Computed values

Q: What does r2SCAN give for potassium zirconium oxide (KZrO₂) in R3̄m?
A: The volume per atom is 14.1 A^3/atom.

Q: What does r2SCAN give for MgNi₈Pt₁₉Ag₈ intermetallic in P3̄m1?
A: The density is 15.74 g/cm3, the decomposition energy ΔEd (compound minus competing phases) is 26 meV/atom, the energy of cohesion is 4.86 eV/atom and the electronic DOS g(EF) is 0.60 per eV per atom.

Task: estimate the r2SCAN result for Ta₃C₂S₂ in P3m1.
Answer: ΔEf -0.90 eV/atom

Q: What does r2SCAN give for BaCa4Pt2In in I4/mcm?
A: The surface energy of the most stable facet and termination is 0.47 J/m2 and the work function of the most stable termination of the lowest-energy surface is 2.27 eV.

Task: estimate the HSE06, as a correction to r2SCAN result for the (01-1) surface of LiBaAl3N4 in P-1 (remark: about 1.3 eV more on a face of like energy).
Answer: EA (HSE06) -0.67 eV and HSE06 E_vac − E_VBM at the most stable surface 3.01 eV

Q: What does r2SCAN give for the (331) facet of MgVOsIr intermetallic in F4̄3m?
A: The surface energy σ is 2.88 J/m2.

Task: estimate the r2SCAN+rVV10 result for CsLi₁₄TaSb₄S₂₀ in P2₁.
Answer: ΔEf -1.06 eV/atom

Q: What does rev-vdW-DF2 give for indium rhodium sulfide (In₃RhS₆) in Fdd2?
A: The volume per atom is 21.7 A^3/atom.

Task: estimate the B3LYP result for Nb₉As₂S₁₀ in P6̄2m.
Answer: maximum on-site magnetic moment 0.14 μ_B and Js 0.03 T

Q: What does r2SCAN+rVV10 give for the (011̄5) facet of potassium yttrium telluride (KY₃Te₄) in R3̄m?
A: The vacuum work function is 2.87 eV.

Task: estimate the r2SCAN result for lithium indium zirconium nitride (Li₂In₃Zr₁₀N₁₅) in C2.
Answer: ΔEf -1.35 eV/atom

Task: estimate the G₀W₀@r2SCAN (with r2SCAN's spin-orbit coupling added) result for Ca₃GeSe₂S₂ in Cm.
Answer: minimum vertical band gap from one-shot GW with spin-orbit coupling 1.92 eV and theoretical difference between the direct and fundamental band gaps (G0W0+SOC) 0.00 eV

Q: What does r2SCAN+rVV10 give for zinc tin phosphide (ZnSnP₂) in R3̄m?
A: The density is 4.48 g/cm3, the decomposition energy ΔEd (compound minus competing phases) is 133 meV/atom, the energy of cohesion is 3.19 eV/atom and the electronic DOS g(EF) is 0.31 per eV per atom.
Experiment gives ZnSnP2 (chalcopyrite, I-42d) a density of 4.527 g/cm³ (X-ray).

Task: estimate the r2SCAN+rVV10 result for copper indium telluride (CuInTe₂) in P4₁2₁2.
Answer: density 5.74 g/cm3, decomposition energy ΔEd (compound minus competing phases) 70 meV/atom and energy of cohesion 3.21 eV/atom
When CuInTe2 (I-42d) is measured, the cohesive energy is 2.78 eV per atom (mass spectrometry). When CuInTe2 (chalcopyrite, I-42d) is measured, the density is 6.1 g/cm³.

Task: estimate the r2SCAN result for Zr₄O₁₁H₆ in C2.
Answer: bulk modulus 64 GPa

Q: What does r2SCAN give for VSbO₅ in P4₁2₁2?
A: The theoretical smallest direct gap is 2.47 eV.